Simulation summary

Compound; Space group; Case; Method; Remark; Result; measured
GeSc₂Se₂Te₂; -; sheet; HSE06 hybrid DFT; doubtful; work function Φ 4.89 eV; -
ordered In₀.₅Ga₀.₅Bi; No. 156; -; DFT-LDA; without LO-TO splitting; highest Γ-point phonon frequency 182 1/cm; -
ordered Ge₀.₅Sn₂.₅N₄; No. 216; -3% uniaxial strain parallel to [001]; HSE06@PBE; -; theoretical VBM–CBM gap 1.49 eV; -
Fe3AlSi; Pm-3m; -; DFT (PBEsol); -; lowest zone-center optical phonon frequency (negative if imaginary) -108.2 1/cm; -
titanium iridium bromide TiIrBr₆; No. 15; -; PET-OMat-S+D3(BJ) (machine-learned potential); -; "highest phonon frequency at q = 0 for the cell used in the calculation 289.6 1/cm; energy relative to the C2 ordering -17.51 meV atom⁻¹"; -
fcc indium; -; -; DFT (PBEsol); -; "density of states N(E) averaged over approximately E_F ± 0.2 eV 0.452 states/eV per atom; mean Fermi velocity ⟨v_F⟩ 14.63 10⁵ m/s; elastic modulus C11 43.80 GPa; elastic modulus C12 44.44 GPa; elastic modulus C44 10.35 GPa"; -
bcc cobalt; -; -; LAK; -; total magnetic moment per atom 1.91 μ_B/atom; saturation moment per atom = 1.41 μB (bcc)
β-indium(III) selenide; No. 166; -; PBE+D3(BJ); -; ΔH_f -0.49 eV atom⁻¹; In2Se3 (hexagonal): formation enthalpy = -343 kJ/mol
intermetallic Mg₃Au; No. 194; under biaxial strain of +0.8% in the (0001) plane; EAM (force field); -; "E(ε) − E(0) 1.068 meV atom⁻¹; half-trace of the in-plane stress tensor (compression negative) 0.924 GPa"; -
intermetallic CoPd₂Pt; No. 10; -; optB88-vdW; -; theoretical VBM–CBM gap 0.00 eV; -
Li2BeSiO4; Pc; -; HSE06@PBE; -; theoretical lowest direct bandgap 8.243 eV; -
ordered In₀.₅Ga₀.₅BN₂; No. 111; -; DFT (PBE); -; ε_s 14.7; -
Hf₈C₃N₃; No. 8; Cm configuration, 50% heteroatomic pairs; r2SCAN meta-GGA; -; ΔH_f -1.36 eV atom⁻¹; -
Ga4Al2PAs5; P3m1; -; SCAN; -; theoretical VBM–CBM gap 1.14 eV; -
strontium titanium niobium oxide Sr₂TiNbO₆; No. 87; under biaxial strain of -1.5% in the (001) plane; DFT (PBEsol); -; atomic volume 12.1 Å³/atom; -
HfZrTiO6; P3m1; -; DFT-LDA; -; atomic volume 10.0 Å³/atom; -